Q: What does RPBE//r2SCAN+rVV10 give for the etch step (*O)SiF3 + H2O(g) → *OH + SiF3(OH)(g) (H2O breaking the last Si-O back bond; once the site has reacted with 1 HF) on α-quartz SiO2(0001) with 9.7 F per nm² (1.44 nm² cell) (remark: r2SCAN+rVV10 missed its lab check on barriers)?
A: The activation energy E$_a$ with respect to the adsorbed reactant state is 1.37 eV, the ΔE‡ measured from the separated reactants is 1.38 eV and the reverse barrier height measured from the adsorbed product state is 1.60 eV.